First-principles data

r²SCAN+rVV10 gives Ca6PtBi2 intermetallic (space group P-62m) a field gradient Vzz (Pt) of 18.1 ×10²¹ V/m² and a field gradient's asymmetry (Pt) of 0.00.
r²SCAN+rVV10 predicts that the 119Sn Mössbauer resonance in SnGe2Te3 (space group Immm) has a field gradient's asymmetry (Sn) of 0.07.
r²SCAN+SOC predicts that CaRh2O4 (space group Pnma) (remark: The undoped crystal's own electrons and holes change the coefficient by 10 μV/K or more up to 10¹⁹ per cm³ at 900 K, and the second set's often at heavier doping and lower temperature too. Those values, of which some even have their sign reversed, hang on the gap, and on giving electrons and holes the same relaxation time. r2SCAN usually makes a gap too narrow. HSE06 gives these bands a gap of 2.76 eV; The holes are so heavy that they may hop rather than move in bands, which the calculation assumes) has a undoped conductivity over relaxation time (600 K) of 7.4e-05 ×10¹⁸ per Ω m s.
r2SCAN predicts that SrPtWO6 (strontium platinum tungsten oxide) (space group P312) has a rms displacement at 298 K (Sr, c) of 0.079 Å, a rms displacement at 298 K (Sr, perpendicular to c) of 0.098 Å, a rms displacement at 298 K (Pt, c) of 0.078 Å, a rms displacement at 298 K (Pt, perpendicular to c) of 0.063 Å, a rms displacement at 298 K (W, c) of 0.084 Å and a rms displacement at 298 K (W, perpendicular to c) of 0.067 Å.
r2SCAN predicts that Bi5Os2O12 (bismuth osmium oxide) (space group C2/m) has a field gradient Vzz (Os) of 29.9 ×10²¹ V/m², a field gradient's asymmetry (Os) of 0.92, a quadrupole coupling size (Os) of 621 MHz and a highest NQR line (Os) of 352 MHz.
r2SCAN gives AgBi2RuO8 (silver bismuth ruthenium oxide) (space group Cmmm) a rms displacement along one axis at 298 K (Ag) of 0.081 Å, a rms displacement along one axis at 298 K (Bi) of 0.072 Å, a rms displacement along one axis at 298 K (Ru) of 0.063 Å and a rms displacement along one axis at 298 K (O) of 0.096 Å.
r²SCAN+SOC gives HgGa2Se2 (space group R-3m) a undoped conductivity over relaxation time (600 K) of 1e-05 ×10¹⁸ per Ω m s.
r²SCAN+SOC predicts that p-type conduction in BiTeSe3 (space group P21/m) (remark: The undoped crystal's own electrons and holes change the coefficient by 10 μV/K or more up to 10²¹ per cm³ at 300 K, up to 10²¹ at 600 K and up to 10²¹ at 900 K, and the second set's often at heavier doping and lower temperature too. Those values, of which some even have their sign reversed, hang on the overlap, and on giving electrons and holes the same relaxation time. r2SCAN can close a real gap. HSE06 gives these bands no gap) has a Seebeck coefficient at 600 K (doping 1e+18 per cm³) of 0 μV/K, a Seebeck coefficient at 600 K (doping 1e+19 per cm³) of 0 μV/K and a Seebeck coefficient at 600 K (doping 1e+20 per cm³) of 0 μV/K.
r2SCAN gives Hf2VFe5B2 (hafnium vanadium iron boride) (space group P4/mbm) a universal anisotropy index of 0.05.
r²SCAN with HSE06 band edges gives the Mn_Sn defect in TiSn7O16 (titanium tin oxide) (space group Immm) (2c site (0.5, 0.5, 0), most favorable growth conditions for this defect) a formation energy with Fermi level at valence band top (charge +1) of 0.66 eV and a formation energy with Fermi level at valence band top (charge 0) of 0.54 eV.
r²SCAN+SOC gives Co6NiPd intermetallic (space group C2/m) a magnetic anisotropy constant of 0.0057 MJ/m³ and a magnetic anisotropy energy of 0.0005 meV per magnetic atom.
r²SCAN+rVV10 predicts that melt-quenched amorphous Te78Se15Ga7 has a formation energy of 0.013 eV/atom.
r²SCAN+SOC gives CuMo2SbO8 (space group C2/c) (remark: The undoped crystal's own electrons and holes change the coefficient by 10 μV/K or more up to 10¹⁹ per cm³ at 600 K and up to 10²⁰ at 900 K, and the second set's often at heavier doping and lower temperature too. Those values, of which some even have their sign reversed, hang on the gap, and on giving electrons and holes the same relaxation time. r2SCAN usually makes a gap too narrow. HSE06 gives these bands a gap of 1.51 eV; The holes are so heavy that they may hop rather than move in bands, which the calculation assumes) a undoped Seebeck coefficient (third, 600 K) of 51 μV/K and a undoped Seebeck coefficient (third, 900 K) of -155 μV/K.
r2SCAN gives the 197Au Mössbauer resonance in CuAuSe3S (space group P21/m) a quadrupole splitting (Au) of 2.74 mm/s, a field gradient Vzz (Au) of 25.7 ×10²¹ V/m² and a field gradient's asymmetry (Au) of 0.21.
r²SCAN+SOC gives Ti5Mn4In intermetallic (space group P4/mmm) a magnetic anisotropy constant of -0.0018 MJ/m³ and a magnetic anisotropy energy of -0.0004 meV per magnetic atom.
r²SCAN+rVV10 predicts that the 193Ir Mössbauer resonance in Sr6IrBi2 intermetallic (space group P-62m) has a quadrupole splitting (Ir) of -0.28 mm/s, a field gradient Vzz (Ir) of -1.83 ×10²¹ V/m² and a field gradient's asymmetry (Ir) of 0.00.
r2SCAN predicts that EuIr2Ge2 (europium iridium germanide) (space group I4/mmm) has a field gradient Vzz (Ir) of 0.91 ×10²¹ V/m² and a field gradient's asymmetry (Ir) of 0.00.
r²SCAN+rVV10 predicts that the 193Ir Mössbauer spectrum of MgIrBr6 (space group C2/m) has a quadrupole splitting (Ir) of -4.09 mm/s, a field gradient Vzz (Ir) of -26.3 ×10²¹ V/m² and a field gradient's asymmetry (Ir) of 0.24.
r²SCAN with HSE06 band edges predicts that a vanadium atom occupying an aluminum lattice site in Rb2NaAl6F21 (rubidium sodium aluminum fluoride) (space group C2) (Wyckoff position 4c at (0.19, 0.22, 0.31)) (remark: By its imaginary polar vibration the perfect crystal would distort at 0 K, and these numbers are for the undistorted form) has a transition level above valence band (+2/+1) of 1.45 eV, a transition level below conduction band (+2/+1) of 8.11 eV, a transition level above valence band (+1/0) of 3.84 eV, a transition level below conduction band (+1/0) of 5.72 eV, a transition level above valence band (0/-1) of 6.89 eV and a transition level below conduction band (0/-1) of 2.68 eV.
r²SCAN with HSE06 band edges predicts that the Sb_Ge defect in CaZrGeO5 (space group P-1) (in the growth regime where the defect forms most readily) has a formation energy with Fermi level at valence band top (charge +1) of -1.55 eV, a formation energy with Fermi level at valence band top (charge 0) of 2.15 eV and a formation energy with Fermi level at valence band top (charge -1) of 5.29 eV.
r²SCAN+SOC gives Ge3Si13 (space group P1) (remark: The undoped crystal's own electrons and holes change the coefficient by 10 μV/K or more up to 10¹⁹ per cm³ at 900 K, and the second set's often at heavier doping and lower temperature too. Those values hang on the gap, and on giving electrons and holes the same relaxation time. r2SCAN usually makes a gap too narrow. HSE06 gives these bands a gap of 1.06 eV) a undoped Seebeck coefficient (900 K) of -4 μV/K.
r²SCAN+SOC predicts that WFe2B4 (tungsten iron boride) (space group Immm) has a magnetic anisotropy constant of 0.69 MJ/m³.
r2SCAN predicts that LaIrAl4Si2 (space group P4/mmm) has a field gradient Vzz (Ir) of 9.96 ×10²¹ V/m² and a field gradient's asymmetry (Ir) of 0.00.
r2SCAN predicts that FeCr2SeS3 (space group Cm) has a mean Bader charge (Fe) of 1.11 e, a mean Bader charge (Cr) of 1.36 e, a mean Bader charge (Se) of -0.89 e and a mean Bader charge (S) of -0.98 e.
r²SCAN+rVV10 with HSE06 band edges gives the Ca2Nb2O7(110)/GeSe(001) interface a valence offset (film less substrate) of -1.94 eV and a conduction offset (film less substrate) of -0.35 eV.
r²SCAN+SOC predicts that Nb6MoFe intermetallic (space group I4/mmm) has an orbital moments (spins along [1 −1 0], Fe) of 0.049 μB and an orbital moments (spins along c, Fe) of 0.049 μB.
HSE06 gives Fr2NaHgF6 (francium sodium mercury fluoride) (space group Fm-3m) a sizes of the largest moments within atomic spheres (Hg) of 0.33 μB and a sizes of the largest moments within atomic spheres (F) of 0.12 μB.
r²SCAN+SOC predicts that KYTe2 (potassium yttrium telluride) (space group R-3m) has a undoped Seebeck coefficient with scattering by density of states (600 K) of 771 μV/K.
r2SCAN predicts that Zr2FeAu intermetallic (space group P4/mmm) has a mean spins by Hirshfeld partitioning (Fe) of 1.92 μB.
r²SCAN+rVV10 predicts that CuAuIn2Se4 (copper gold indium selenide) (space group I-42m) has a field gradient Vzz (Au) of 1.29 ×10²¹ V/m² and a field gradient's asymmetry (Au) of 0.00.
r²SCAN+U predicts that Bi2MnTeO8 (space group C2/m) has a quadrupole coupling size (Mn) of 49.5 MHz, a highest NQR line (Mn) of 13.5 MHz, a field gradient Vzz (Te) of -7.96 ×10²¹ V/m² and a field gradient's asymmetry (Te) of 0.26.
r2SCAN predicts that La2Ni4PtGe3 (lanthanum nickel platinum germanide) (space group P-4m2) has a field gradient Vzz (Pt) of 7.27 ×10²¹ V/m² and a field gradient's asymmetry (Pt) of 0.00.